Simulation summary

c-boron phosphide, Na substituting for B | HSE06 | minimum Na–P interatomic distance in charge state -2 2.26 Å | sodium displacement from the lattice site in the -2 charge state 0.67 Å